hexagonal YBe₂N₂Br (P6̄m2, #187); TPSS (remark: doubtful); D(E) averaged from about 0.4 eV below to about 0.4 eV above EF 0.240 states/eV per atom
trigonal RuZrP (P31m, #157); DFT-r2SCAN; D(E) averaged from about 0.4 eV below to about 0.4 eV above EF 0.488 states/eV per atom
monoclinic Sn₆Ge₃Si₅ (Cm, #8); DFT-PBEsol; D(E) averaged from about 0.4 eV below to about 0.4 eV above EF 0.108 states/eV per atom
orthorhombic W₂NbTaO₈ (Cmm2, #35); TPSS; D(E) averaged from about 0.4 eV below to about 0.4 eV above EF 0.376 states/eV per atom
monoclinic SnNiCuAg (Pm, #6); rev-vdW-DF2; D(E) averaged from about 0.4 eV below to about 0.4 eV above EF 0.438 states/eV per atom
TaWO4 (P-6m2), Sb substituting for Ta, 1 in 4; DFT (LDA); D(E) averaged from about 0.4 eV below to about 0.4 eV above EF 0.217 states/eV per atom
TiSi2-type TiGe₂, neutral V_Ge, cell size N_atoms = 36; r2SCAN+D3(BJ)-ATM; D(E) averaged from about 0.4 eV below to about 0.4 eV above EF 0.439 states/eV per atom
beta-Ti3Au (Pm-3n); DFT (LDA); D(E) averaged from about 0.4 eV below to about 0.4 eV above EF 1.153 states/eV per atom
trigonal WTiN (P3m1, #156), neutral V_W, cell size N_atoms = 27; PW91; D(E) averaged from about 0.4 eV below to about 0.4 eV above EF 0.448 states/eV per atom
Ti2SiGe (C2/m); rSCAN; D(E) averaged from about 0.4 eV below to about 0.4 eV above EF 0.571 states/eV per atom
SiSn (Pmma), Sb substituting for Sn, 1 in 16; PW91; D(E) averaged from about 0.4 eV below to about 0.4 eV above EF 0.166 states/eV per atom
rhombohedral AlBSb₂ (R3m, #160), neutral B_Al, cell size N_atoms = 28; DFT-r2SCAN; D(E) averaged from about 0.4 eV below to about 0.4 eV above EF 0.033 states/eV per atom